Computed values

crystal  symmetry  case  measured  theory  result
CaGa2Se4 (calcium selenogallate)  Fddd  (112)-oriented surface  -  r²SCAN  specific surface energy 0.40 J m-2
Mn3Co4Ga  I4/mmm  -  -  r²SCAN  largest atomic magnetic moment 3.12 μ_B; saturation magnetisation μ_0M_s 1.55 T; Fermi-level spin polarization magnitude 72 %; FM stabilisation energy against the most favourable competing order 94 meV per magnetic atom
CaZrGeO5  P-1  -  -  r²SCAN  formation enthalpy -2.98 eV atom⁻¹
NaSH (sodium sulfhydrate)  P2_1/m  -  NaSH (R-3m): formation enthalpy = -238.9 kJ/mol, or -0.8253 eV/atom (298.15 K)  r²SCAN+rVV10  formation enthalpy -0.82 eV atom⁻¹
ordered BeSn0.5Si0.5P2  I-4  Mn_Sn  -  the study of a defect in HSE06 (with r²SCAN's lattice and size correction)  defect acceptor ionization energy E_A − E_V calculated with HSE06 0.50 eV; deepest defect level from the nearest band edge (HSE06) 0.64 eV
Hf5O2N5  C2/m  interstitial O  -  r²SCAN  O–host binding energy for a single guest atom 1.15 eV; change in cell volume induced by one extra oxygen atom 11.1 Å3; change in total magnetic moment of the cell on adding one O atom 0.00 μ_B
paraelectric LiNbO3  R-3c  -  LiNbO3 (R3c): electronic permittivity = 4.5 (single crystal, at 1060 nm, square of refractive index at 1.06 um)  r²SCAN  electronic part of the relative permittivity at the r²SCAN level 5.73
NbMo2O6  P42nm  -  -  r²SCAN+U+rVV10  V/N 11.8 A^3/atom